DFT results

CN₂Nb₃ [No. 71], (001) facet, 9.4 Å thick / PET-OMat-S (machine-learned potential) / γ_surf 1.6 J/m^2